Computed values

crystal, space group, functional, result
triclinic lithium copper tungsten oxide Li2CuW2O8, No. 2, r2SCAN, hole mass 9° off [1−11] 1.8 mₑ; hole mass 9° off [1−1−1] 6.7 mₑ; hole mass 5° off [110] 18 mₑ
monoclinic Al(OH)2I·2H2O, No. 15, r2SCAN+rVV10, effective mass of holes in the b direction 7.6 mₑ; hole eff. mass (c direction) 8.9 mₑ; hole effective mass perpendicular to the bc plane 18 mₑ
K2Ho2US6, C2/m, r2SCAN+rVV10, effective mass of holes in the b direction 35 mₑ
triclinic C9H17B10NO, No. 2, r2SCAN+rVV10, hole effective mass at 20° from the b axis 14 mₑ; effective hole mass along a direction tilted 28° from the normal to the b–c plane 33 mₑ
tetragonal francium hafnium telluride Fr4HfTe4, No. 121, r2SCAN+rVV10, valence-band hole effective mass within the ab plane 3.1 mₑ; hole eff. mass (c direction) 1.8 mₑ
rhombohedral Br1 H2 La1, No. 166, r2SCAN+rVV10, valence-band hole effective mass within the ab plane 0.39 mₑ
RbIrF5, C2/c, r2SCAN, hole eff. mass (c direction) 1.8 mₑ; hole effective mass perpendicular to the bc plane 29 mₑ
trigonal Br9 Cs3 Ge1 Mg2, No. 164, r2SCAN+rVV10, valence-band hole effective mass within the ab plane 1.2 mₑ; hole eff. mass (c direction) 17 mₑ
triclinic Cr3 Mn1 O24 P6 Te2, No. 1, r2SCAN+U, hole mass 3° off [01−1] 11 mₑ; hole mass 10° off [111] 42 mₑ
monoclinic Ge1 O3 Sr1, No. 15, r2SCAN, hole mass 3° off [10−1] 1.9 mₑ; effective mass of holes in the b direction 7.0 mₑ; m* of holes at 28° from the normal to (001) 19 mₑ
triclinic Bi1 Na5 O14 P4, No. 2, r2SCAN, hole mass 21° off [10−1] 6.6 mₑ; hole mass 2° off [1−11] 25 mₑ
trigonal potassium silver rhenium chloride KAgReCl6, No. 163, r2SCAN+rVV10, valence-band hole effective mass within the ab plane 6.8 mₑ; hole eff. mass (c direction) 39 mₑ